- Al$_4$GaN$_5$ (space group #87): r2SCAN shear modulus (Hill average) 221.0 GPa, Young's modulus (Hill average) 521.9 GPa, elastic constant C11 511.6 GPa, elastic constant C12 119.0 GPa, elastic constant C13 184.5 GPa
- CaBa$_2$SiO$_5$ (space group #111): rigid-ion Morse (force field) (remark: doubtful: the cell and its end members may not have kept one structure) energy of mixing from Ba3SiO5 and Ca3SiO5 in the P-43m structure 58.40 meV/atom
- SrRu2O6 (space group P-31m), -0.8% biaxial strain in the (10-10) plane: r2SCAN volume 13.5 Å³/atom
- Te (space group #152), pressurized to 1 GPa: r2SCAN change in volume -5.769 %
- ZnMgO$_2$ (space group #129), +3% uniaxial deformation along [100]: rigid-ion Morse (force field) energy relative to the unstrained cell 6.571 meV/atom, uniaxial stress, positive in tension 7.380 GPa
- AlGa$_5$P$_4$Sb$_2$ (space group #25), (001) biaxial strain, ε$_∥$ = +1.5%, ε$_⊥$ = 0: PBEsol lowest optical phonon at the zone centre (negative if imaginary) 50.32 cm⁻¹
- ZnCd$_3$Mg$_2$S$_6$ (space group #115): PBEsol long-wavelength refractive index (mean over directions) 2.330
- Sc$_2$AgAsSe$_2$ (space group #119), +1% uniaxial deformation along [100]: optB88-vdW energy relative to the unstrained cell 0.213 meV/atom, uniaxial stress, positive in tension 0.244 GPa
- Mo$_3$Se$_3$S$_2$Te (space group #1): r2SCAN+rVV10 volume 21.2 Å³/atom
- Sn$_3$Pd$_2$ (space group #164): r2SCAN (remark: without LO-TO splitting) highest zone-center phonon 146 cm-1
- Zn$_2$Au$_2$YSr (space group #164): r2SCAN formation energy -0.69 eV/atom
- Al$_3$Ga$_2$P$_3$Sb$_2$ (space group #44): HSE06 calculated smallest direct gap 1.496 eV
- CsZnAs (space group C2/m), at 2 GPa: r2SCAN (remark: without LO-TO splitting) highest zone-center phonon 277 cm-1
- CaZn5O6 (space group P31m): DD-RSH-CAM calculated band gap 4.50 eV
- Pd$_8$Mo (space group #139): PET-OMat-S (machine-learned potential) formation energy -0.12 eV/atom
- Mg2CdZnTe4 (space group P-4m2): PET-OMat-S+D3(BJ) (machine-learned potential) bulk modulus 39 GPa